{"compound": "cubic LaCe7", "space_group": "Fm-3m, cubic", "method": "r2SCAN+SOC", "calculated VBM–CBM gap [eV]": 0.00}
{"compound": "(010)-oriented orthorhombic YCoC2 surface", "space_group": "Amm2, orthorhombic", "system": "t_film = 11.3 Å", "method": "GGA-PBE", "calculated VBM–CBM gap [eV]": 0.00}
{"compound": "hexagonal TaMoS4", "space_group": "P-6m2, hexagonal", "system": "P_S (next to 3 Mo), 1 out of 16", "method": "PBE+D3(BJ)", "ΔE_sub [eV]": 1.76}
{"compound": "tetragonal Al4As3PO16", "space_group": "I-4, tetragonal", "method": "MACE-MPA-0+D3(BJ) (machine-learned potential)", "single-crystal elastic constant C44 [GPa]": 17.14, "highest Gamma-point phonon wavenumber of the calculated cell [1/cm]": 1093, "E_mix (ref. AlAsO4 and AlPO4, both I-4) [meV per atom]": 0.429, "isotropic Poisson ratio (VRH)": 0.145, "longitudinal acoustic velocity (polycrystalline average) [km/s]": 4.112, "polycrystalline transverse sound velocity [km/s]": 2.650}